Computed values

| Compound | Theory | Remark | Formation energy in the 0 charge state from α-S [eV] |
|---|---|---|---|
| S adsorbed on free-standing single-layer 2H-MoTe₂ | HSE | not checked against measurements | 1.01 |